Calculated properties

Within r2SCAN+D3(BJ), a sheet of P2S3 (space group Pmn21) (2 layers) is found to have a calculated smallest direct gap of 2.693 eV. Within GGA-PBEsol, a SrHN(001) slab (space group Cmcm) (8.1 Å thick film) is found to have a calculated smallest direct gap of 1.440 eV. Within HISS, SnRbTe2S (space group P-1) is found to have a calculated smallest direct gap of 1.863 eV. Within HISS, a slab model of the (010) surface of CdMgS2 (≈13 Å thick, Mg → Zn substitution at the outermost Mg sites) is found to have a calculated smallest direct gap of 1.622 eV. Within HSE, LiCaSb (space group Pnma) is found to have a calculated smallest direct gap of 1.112 eV and a median energy of the optical transitions of 3.746 eV. an InHg2RbTe4(010) slab (space group I222) (4.4 Å thick film) was studied in HSE, where its calculated smallest direct gap equals 2.929 eV. The (110) surface of Ga2SnTe (space group I-42d) (8.7 Å film) was studied in GGA-PBEsol, where its calculated smallest direct gap equals 0.710 eV. Within HISS, a ZnCdMg2Se4(100) slab (space group I-42m) (11.8 Å thick film) is found to have a calculated smallest direct gap of 1.894 eV. Within HSEsol, SnCaSr (space group F-43m) is found to have a calculated smallest direct gap of 1.020 eV and a hole mass (harmonic mean over directions) of 1.218 m_e. Within r²SCAN, Sr2SbBr (space group I41/amd) is found to have a calculated smallest direct gap of 1.333 eV. Bi4Sc2Ba3 (space group C2/m) was studied in HISS, where its calculated smallest direct gap equals 0.891 eV. BeP2 (space group P41212) was studied in MS2, where its calculated smallest direct gap equals 1.930 eV.